Computed values

## polar Pca2₁ ZrO2 containing Sc on 6.25% of cation sites together with compensating O-site vacancies on 1.56% of O sites, (001) film at -2% biaxial strain, one quasi-random Zr30Sc2O63 cell, uniform polarization reversal with oxygen crossing the cation planes, through Pbcm
r²SCAN results
remark: not checked against measurements
ferroelectric switching barrier: 129.0 meV per formula unit
ΔE between final and initial polarization states, E_final − E_initial, with dopants kept on their original sites: 1.4 meV per formula unit
Ps = ΔP/2 along the c axis: 65.8 μC/cm²

## reaction ScCl* → Sc* + Cl* on Al/Sc-terminated Al3Sc(111) precovered with 13.8 Al per nm², 1.16 nm² cell
rev-vdW-DF2 results
remark: this method puts whole depositions too far uphill
ΔEr (each adsorbed species calculated separately): 1.22 eV

## amorphous SiO2 with 4.1 OH per nm², reaction O-H* + MoOCl4 → O-MoOCl3* + HCl at a full inhibitor layer of butylphosphonic acid (bound by BuPO3H2 + OH* → PC4H10O3* + H2O; 3.4 per nm²), 1.45 nm² cell
r²SCAN+rVV10 results
remark: not checked against measurements; one patch of a glass that a learned potential made; the slab has a lower form
ΔEr for non-interacting reactants going to non-interacting products: 0.92 eV

## Ga1 N1 (P63mc, hexagonal), Li on an interstitial site at the deformation-type I2 stacking fault on (0001), charge +1
PBEsol on r²SCAN geometries results
remark: not checked against measurements
minimum segregation energy over sites in the planar fault, for the side of the polar fault on which the defect has the lower energy, negative if bound to the fault: -0.210 eV

## interface of fcc Rh(111) with overlying CsCl-type RhAl(110), listed from the bottom up, matched at 10:5 surface cells, strained by up to 2.4%, close-packed rows parallel
PBEsol + Landauer transport results
remark: the same calculation in r2SCAN missed its lab check on sharp joins of pure metals; an idealized interface
area-normalized resistance: 2.25 fΩ m²
R̄ (incident from bottom Rh): 87.6 %
average electron reflection probability on incidence from the upper RhAl: 34.7 %
specific Landauer conductance (per unit area): 0.2719 ×10¹⁵ S/m²

## dissociative electron ionisation of isolated TiCl2(NH3) (products: TiCl2, NH3⁺, 2 e⁻)
CCSD(T)//ωB97X-D3(BJ) results
remark: not checked against measurements
thermodynamic energy threshold E_thr at 0 K: 11.42 eV

## gas-phase reaction Ge(NEt2)2 → Ge(NHEt)(NEt2) + C2H4
transition-state theory on CCSD(T)//PBE0-D3(BJ) results
remark: not checked against measurements
log10 of the HPL rate constant k∞ in s⁻¹ at 200 °C: -16.2
log10 of the HPL rate constant k∞ in s⁻¹ at 300 °C: -11.0
log10 of the HPL rate constant k∞ in s⁻¹ at 400 °C: -7.4

## amorphous-Al2O3/SnO(001) stack, O atom (bonded to 3 Al at 1.84 to 1.88 Å; 6.1 Å into the amorphous Al2O3 from the interface) in a stack
r²SCAN ΔSCF on HSE06+D3(BJ) geometries results
remark: atoms' shifts narrowly missed their lab check; one small model of the interface; includes this model's interface dipole
O 1s chemical shift from the average binding energy in the bulk-like region of the SnO: 1.01 eV

## gas-phase reaction Ga(OH) → Ga + OH
CCSD(T)//PBE0-D3(BJ) results
remark: not checked against measurements
bond dissociation enthalpy, ΔH_298: 454.5 kJ/mol

## bare Rh(111) surface, surface Rh atom (bonded to 9 Rh, and to P and Cl of the adsorbate; 0.2 Å above the adsorbate-free surface's top heavy atom) beside reacted PCl3 (split into P (on Rh) and 3 × Cl (on Rh)), coverage 1.01 per nm²
RPBE ΔSCF on r²SCAN+rVV10 geometries results
remark: its lab check passed, but had no case like this; other products may be lower
Rh 3d5/2 core-level binding energy relative to EF (calibrated against one experimental peak): 306.98 eV
Rh 3d5/2 core-level shift with respect to the substrate line: -0.24 eV

## the second intermediate in the aqueous cleavage of the Si-O bond of Si(OH)3-OSiH3 (a cluster model of SiO2) by HF, 4 further explicit waters, etchant at 1 mol/L, associative path; at this point: adduct
ωB97M-V/SMD//B3LYP-D4 results
Wiberg bond index (WBI) for the Si-O bond to the departing group: 0.39
IAO charge on the central Si atom: 1.92 e
IAO-derived partial atomic charge on the O being displaced: -0.88 e
WBI of the newly formed Si–F bond: 0.52

## amorphous oxide of Ga and Zn in the atomic ratio 1:1, O vacancy (charge +1; the missing O was bonded to 2 Ga and 1 Zn; nearest metals Ga at 1.8 Å, Ga at 1.9 Å, Zn at 2.6 Å, Ga at 3.5 Å and Ga at 3.8 Å)
r²SCAN results
remark: not checked against measurements; a learned potential made the glass; this form is never the stable one in HSE06
standard deviation of the full EPR spectrum due to In, Ga and H hyperfine splittings: 56.8 mT
rms width of the whole ESR spectrum from In, Ga and H hyperfine coupling with the dominant nucleus omitted: 26.6 mT
participation ratio P of the spin distribution (~160-atom cell, whole cell = 1): 0.048

## F_O in amorphous In-Ga-Zn-O (In:Ga:Zn = 4:1:1), charge +1, as a fluoride ion, with F bonded to Ga at 1.97 Å, Ga at 2.21 Å, In at 2.30 Å
r²SCAN results
remark: a learned potential made the glass
highest harmonic frequency from a partial Hessian of the defect atoms only: 351 1/cm
Bader charge of that F: -0.80 e

## unsupported (101) nanosheet comprising 3 cationic layers of t-HfO2 (P42/nmc), indexed on a 3.6 × 3.6 × 5.2 Å cell, with 4 H2O taken up on each face per 45 Å² cell
PBEsol on r²SCAN+rVV10 geometries results
remark: not checked against measurements; it may have no barrier to the lower form; sensitive to the arrangement of H; only metastable
absolute difference in E_vac between the top and bottom surfaces: 0.00 eV

## zinc-blende GaP (F-43m, cubic), Ga-site vanadium, neutral, 2 unpaired electrons, 1e20 defects/cm³
HSE06 (partly with r²SCAN force constants) + T-matrix and Boltzmann transport results
remark: the same calculation in r2SCAN missed its lab check; leaves out scattering by the defect's spin or reorientation; from a small supercell, whose images affect the defect strongly
300 K lattice thermal conductivity with phonon MFPs boundary-limited to 20 nm: 7.63 W/mK
300 K lattice thermal conductivity with phonon MFPs boundary-limited to 100 nm: 18.9 W/mK
300 K lattice thermal conductivity with phonon MFPs boundary-limited to 1000 nm: 41.8 W/mK

## InGaZnO4 (amorphous, quench rate = 3 K/ps), O atom (bonded to 1 In, 1 Ga and 2 Zn; 3.95 Å from the defect) at an O vacancy (charge +2; the missing O was bonded to 2 In, 1 Ga and 1 Zn; nearest metals Zn at 2.0 Å, In at 2.4 Å, Ga at 2.6 Å, In at 2.8 Å and Zn at 3.2 Å)
HSE06 on r²SCAN geometries results
remark: such values missed their lab check; a learned potential made the glass
NQCC C_Q for ¹⁷O: -2.87 MHz

## NH2/NH-terminated a-Si3N4 (4.3 NH2 nm⁻², 4.3 NH nm⁻²), etch step (*N)2(*NH)Si(NH2) + HF(g) → (*N)2(*NH)SiF + NH3(g) (HF replacing NH2), at the Si that starts bonded to N at 1.71, N at 1.71, N at 1.81 and N at 1.85 Å, whose 1.71 Å bond breaks, 1.16 nm² cell
RPBE//r²SCAN+rVV10 results
remark: r2SCAN+rVV10 missed its lab check on barriers; its edge-sharing tetrahedra may be unusually reactive; one patch of a glass that a learned potential made; one site of one small amorphous model; other bonds change too; the surface is metastable, as it has a lower form
activation barrier (from an intermediate): 0.63 eV
transition-state energy relative to the separated reactants: 0.51 eV
energy barrier for the reverse reaction, starting from an intermediate: 2.12 eV
overall Ea (max. rise from any state to a later one, incl. desorption): 0.95 eV

## amorphous 1:1:2 indium-gallium-zinc oxide, O atom (neighbours Zn at 1.97 Å (which has 4 O), Zn at 2.00 Å (4 O), Zn at 2.01 Å (4 O), Zn at 2.03 Å (4 O)), defect-free, quenched sample 3
r²SCAN results
remark: not checked against measurements; a learned potential made the glass
O 1s BE shift (initial state only) vs. mean O BE of the defect-free film: -0.18 eV

## pristine Ru(0001) surface, reaction N2H4 → NH2* + NH2* (dissociative adsorption), 1.01 nm² cell
transition-state theory on rev-vdW-DF2//r²SCAN+rVV10 results
remark: r2SCAN+rVV10 missed its lab check on barriers
log10 of the rate coefficient in s⁻¹ for crossing the barrier out of the adsorbed state at 100 °C: 9.8
log10 of the rate coefficient in s⁻¹ for crossing the barrier out of the adsorbed state at 200 °C: 10.5
log10 of the rate coefficient in s⁻¹ for crossing the barrier out of the adsorbed state at 300 °C: 10.9
log10 of the rate coefficient in s⁻¹ for crossing the barrier out of the adsorbed state at 400 °C: 11.2

## transition state for diffusion of N into the Si-terminated tetragonal MoSi2(112) surface, 1.2 N atoms/nm², between its most stable site up to 2.15 Å deep and that 2.15 to 4.3 Å deep
rev-vdW-DF2 results
z(N) − z(top atoms of clean surface): -2.88 Å
shortest N–Si distance: 1.81 Å
shortest N–Mo distance: 1.98 Å
partial charge on N from Bader analysis: -2.02 e

## SiH2I2 adsorbed on hydroxylated anatase TiO2(001), with 4.7 terminal OH per nm², coverage 0.78 per nm², reacted: split into SiH2I (on O) and I (on Ti), 1 I-Si bond opened
rev-vdW-DF2//r²SCAN+rVV10 results
remark: not checked against measurements; the real surface's reconstruction is left out; other products may be lower
ΔE_ads, reactive, from the gas phase (exothermic < 0): -1.00 eV

## amorphous 5:1:6 indium-gallium-zinc oxide, O atom (bonded to 1 In and 3 Zn; 3.25 Å from the defect) at an O vacancy (charge +2; the missing O was bonded to 2 In and 2 Zn; nearest metals In at 2.5 Å, Zn at 2.6 Å, Zn at 2.6 Å, Zn at 2.6 Å and In at 2.7 Å)
HSE06 on r²SCAN geometries results
remark: such values missed their lab check; a learned potential made the glass
NQCC C_Q for ¹⁷O: 3.51 MHz

## amorphous oxide of In and Zn in the atomic ratio 2:1, Zn atom (bonded to 4 O; 3.35 Å from the defect) at an O vacancy holding one H (charge +1; as H on metal; the missing O was bonded to 3 In and 1 Zn; nearest metals Zn at 2.2 Å, In at 2.2 Å, In at 2.3 Å, In at 2.3 Å and Zn at 3.4 Å)
HSE06 on r²SCAN geometries results
remark: such values missed their lab check; a learned potential made the glass
electric quadrupole interaction constant C_Q(⁶⁷Zn): 27.3 MHz

## a-SiBCN (8 at.% H, Si28B24N54C8H10 supercell), reaction B-C + H2 → B-H + H-C of one molecule with one B-C bond, at one 1.42 Å bond picked for a low product, with the attacked B bonded to 1 N and 1 C, and the leaving C to 1 B and 2 Si at angles of 117° and 125° to the bond, at the transition state
r²SCAN+rVV10 results
remark: the glass is a bond-switching model; other bonds change too; the attacked bond doesn't fully break
imaginary-mode wavenumber with the rest of the host held rigid: 1242 1/cm
B–C distance (attacked atom to leaving atom): 1.49 Å
B···H separation of the attacked centre and the guest molecule's attacking atom: 1.35 Å
distance between the molecule's attacking and transferred hydrogen atoms: 1.06 Å
C(leaving)–H(transferred) distance: 1.57 Å